First-principles data

## CdBr2, sheet, two layers, parallel, Br over Cd
PBE+D3 results
ionization potential: 7.18 eV

## MoS2 (molybdenum disulfide), freestanding sheet
LDA results
ionization potential: 6.16 eV

## Bi2 Ge1 Se1 Te3, freestanding sheet
LAK results
remark: doubtful
ionization potential: 4.59 eV

## Sb2 Se2 Te1, freestanding sheet, two monolayers stacked with a 180° twist, selenium above tellurium
PBE+D3(BJ) results
ionization potential: 5.06 eV

## Sb2 Se1 Te2, freestanding sheet, two monolayers stacked with a 180° twist, selenium above antimony
PBE+D3(BJ) results
remark: doubtful
ionization potential: 4.45 eV

## BiSbTe3, sheet
PBE+D3(BJ) results
remark: doubtful
ionization potential: 5.10 eV

## ScSbSe2Te, sheet
r²SCAN results
remark: doubtful
ionization potential: 4.76 eV

## MgCl2 (magnesium chloride), freestanding sheet
r²SCAN+D4 results
ionization potential: 8.63 eV

## MoSe2 (molybdenum diselenide), freestanding sheet
vdW-DF results
ionization potential: 5.58 eV

## HfS2, sheet, two layers, parallel, S over Hf
PBE+D3(BJ) results
ionization potential: 6.31 eV

## ordered In0.5Ga0.5Te, freestanding sheet, 2L, parallel, top-layer Te over bottom-layer Ga
PBEsol+D4 results
remark: doubtful
ionization potential: 4.81 eV

## Tl2O, sheet, two layers, parallel, Tl over Tl
r²SCAN results
ionization potential: 4.83 eV